{"formula": "Sn single atom on a free-standing 1H-WS₂ monolayer with a single O-for-S substitution in the top S layer", "case": "at the highest point of the minimum-energy path through the sheet", "xc": "r²SCAN+rVV10", "vertical displacement from the sheet midplane, upward positive [angstrom]": -1.62, "Bader charge of Sn [e]": 0.87, "Hirshfeld magnetic moment of Sn [μB]": 0.00, "total magnetisation [μB]": 0, "shortest Sn-S distance [angstrom]": 2.26, "shortest Sn-W distance [angstrom]": 2.52}